When orthorhombic Au1 Ga1 Se1 Te1 in I2_12_12_1 is calculated with r2SCANh (remark: doubtful: it includes the strain energy of another functional's geometry), the energy of mixing ΔE_mix (reference states: AuGaTe2 and AuGaSe2, both in space group I-42d) is 15.87 meV per atom.